Simulation summary

rev-vdW-DF2 gives Ru(CH2CHCHCH2)(CO)3* → Ru(CH2CHCHCH2)(CO)2* + CO* on NH-precovered Ru(0001) (7.5 NH/nm²) (1.59 nm² cell) (remark: this method missed its lab check on clean surfaces' barriers; the layer has a lower arrangement that the search missed) an apparent activation energy relative to the gas-phase reactant of -2.65 eV.

rev-vdW-DF2 predicts that the bond-breaking step CH3CH2I* → C2H5* + I* on fluorine-precovered rhodium (111), 9.9 F nm⁻² (1.01 nm² cell) (remark: this method missed its lab check on clean surfaces' barriers; any barrier to entering the layer is left out) has an apparent activation energy relative to the gas-phase reactant of -1.25 eV.